Crystal, Symmetry, Case, Functional, ΔE vs. the undeformed cell [meV atom⁻¹], Direction-averaged in-plane stress σ_ip (positive for tension) [GPa]
carbon (C), R-3m, -2.4% (0001) biaxial strain, rev-vdW-DF2, 43.12, -33.20